hcp Co (space group P63/mmc), (0001) surface, 7.9 Å film
functional: DFT (LDA)
total magnetic moment per atom: 1.61 μB per atom

pyrophanite (MnTiO₃) (space group R3̄)
functional: DFT-PBE
remark: not the ground state
total magnetic moment per atom: 1.00 μB per atom

MnFe₆ (space group C2/m)
functional: DFT-PBEsol
remark: doubtful
total magnetic moment per atom: 0.91 μB per atom

Sc, (111)-cut slab, about 8 Å thick, with titanium in place of the outermost scandium
functional: DFT-PBE
total magnetic moment per atom: 1.31 μB per atom

Hf₂CoNi₂PtSi₄ (space group Cm)
functional: DFT-PBEsol
total magnetic moment per atom: 0.04 μB per atom

Co₃ZnF₈ (space group P2/m)
functional: LDA+U
total magnetic moment per atom: 0.75 μB per atom

CoPd (space group Pmmn)
functional: optB88-vdW
total magnetic moment per atom: 1.04 μB per atom
experiment: CoPd (Fm-3m): saturation moment per atom = 1.16 μB (extrapolated to 0 K and infinite field, magnetic induction)

Fe₃CoIr₃In (space group Pmmm)
functional: DFT-PBEsol
total magnetic moment per atom: 1.56 μB per atom

(010)-oriented FeNiB₂ surface (space group Amm2), 8.8 Å thick
functional: DFT-PBE
total magnetic moment per atom: 0.33 μB per atom

PdNi (space group Pmmn), (100) surface, 6.7 Å film
functional: vdW-DF-cx
total magnetic moment per atom: 0.53 μB per atom

NbFeCoSi (space group F-43m)
functional: DFT (LDA)
total magnetic moment per atom: 0.49 μB per atom

CoAl, (001)-cut slab, with a thickness of about 12 Å, orientation given in the ordered crystal's own axes
functional: DFT-PBEsol
total magnetic moment per atom: 0.19 μB per atom

RhCo, (100)-cut slab, film thickness ca. 8 Å, {0001} surface in the underlying hexagonal setting
functional: DFT-r2SCAN
total magnetic moment per atom: 1.49 μB per atom

MnPSe₃ (space group C2/m)
functional: DFT (LDA)
total magnetic moment per atom: 0.92 μB per atom

(111)-oriented CoCu₃ surface (space group Pm3̄m), 8.2 Å thick
functional: revPBE
total magnetic moment per atom: 0.36 μB per atom

(111)-oriented L12-ordered Fe₃Pt surface, 6.4 Å thick
functional: WC
total magnetic moment per atom: 2.18 μB per atom

TiBiRu2O6 (space group R3)
functional: DFT-PBE
total magnetic moment per atom: 0.10 μB per atom

MgMnMo₂N₄ (space group P3̄m1)
functional: DFT-r2SCAN
total magnetic moment per atom: 0.39 μB per atom

Ca2Ir2SO5 (space group Cm)
functional: DFT-r2SCAN
total magnetic moment per atom: 0.00 μB per atom

MnNiAl2 (space group P4/mmm), (110) surface, 3.9 Å film
functional: rev-vdW-DF2
total magnetic moment per atom: 0.59 μB per atom

β-FeB (space group Pnma), (001) surface, 5.9 Å film
functional: DFT-PBE
total magnetic moment per atom: 0.88 μB per atom

Fe3Co2, (0001) film, about 8 Å thick ({111} on the underlying cubic axes)
functional: DFT-PBEsol
total magnetic moment per atom: 2.28 μB per atom

Cu₂SeSO₈ (space group Amm2)
functional: DFT-PBE
total magnetic moment per atom: 0.17 μB per atom

PtNi₃, (111)-cut slab, about 8 Å thick, with aluminum in place of the outermost platinum
functional: DFT-PBE
total magnetic moment per atom: 0.34 μB per atom